Simulation summary

Calculations on antifluorite dilithium telluride with PBEsol yield an ω_max(Γ) of the simulation cell of 398.5 1/cm.
Calculations on RbIF (space group No. 139) with PBEsol yield an ω_max(Γ) of the simulation cell of 272.2 1/cm.
Calculations on SnGe4 (space group C2/m) with PET-OMAD-S (machine-learned potential) yield an ω_max(Γ) of the simulation cell of 269.7 1/cm.
With PBEsol, we obtain for BaSrMnWO6 (space group F-43m) an ω_max(Γ) of the simulation cell of 792.1 1/cm and a largest on-site spin moment of 4.006 Bohr magnetons.
Calculations on Pd₃Ni₃CuAu₂In₃ (space group No. 2) with r2SCAN yield an ω_max(Γ) of the simulation cell of 216.2 1/cm and a mixing energy relative to PdNiAuIn and PdNiCuIn in the Pmmm structure of 8.444 meV per atom.
With PET-OMAD-S (machine-learned potential), we obtain for BeCu₂GeSe₂S₂ (space group No. 5) an ω_max(Γ) of the simulation cell of 534.4 1/cm and a mixing energy relative to BeCu₂GeS₄ and BeCu₂GeSe₄ in the I4̄2m structure of 3.773 meV per atom.
Calculations on Ni₄LiCu (space group No. 10) with PET-OMat-S (machine-learned potential) yield an ω_max(Γ) of the simulation cell of 506.0 1/cm and a mixing energy relative to Ni₂Cu and Ni₂Li in the P3̄m1 structure of -25.64 meV per atom.
With r2SCAN, we obtain for TiGe3N4O2 (space group P1) an ω_max(Γ) of the simulation cell of 900.0 1/cm and a mixing energy relative to Ge₂N₂O and Ti₂N₂O in the Cmc21 structure of 26.29 meV per atom.
Calculations on wurtzite zinc telluride (space group No. 186) with r2SCAN yield an ω_max(Γ) of the simulation cell of 181.4 1/cm.
Calculations on MgCd2Te3 (space group Pm) with HSE06 yield an ω_max(Γ) of the simulation cell of 257.3 1/cm and a mixing energy relative to MgTe and CdTe in the R3m structure of 1.429 meV per atom.
With PET-OMat-S (machine-learned potential), we obtain for Rh₅Co (space group No. 123) (P = 1.5 GPa) an ω_max(Γ) of the simulation cell of 243.8 1/cm.
Calculations on Sr2PdPtH8 (space group C2/m) with PBEsol yield an ω_max(Γ) of the simulation cell of 2088 1/cm.